First-principles data

| formula | case | method | result |
|---|---|---|---|
| tetragonal (P42/nmc) Hf0.5Zr0.5O2 with N on 3.12% of the anion sites and compensating vacancies on 1.56% of the O sites | clamped to the polar phase's (001) plane at -2% biaxial strain, in its own lowest orientation, one quasi-random Hf16Zr16O61N2 cell | r2SCAN+rVV10 | mean qB(Hf) 2.72 e; mean qB(Zr) 2.68 e; mean qB(O) -1.36 e; mean qB(N) -1.76 e |
| polar orthorhombic (Pca21) Hf0.5Zr0.5O2 | clamped to the polar phase's (011) plane at -2% biaxial strain, in its own lowest orientation, one quasi-random Hf16Zr16O64 cell | r2SCAN+rVV10 | mean qB(Hf) 2.73 e; mean qB(Zr) 2.69 e; mean qB(O) -1.35 e |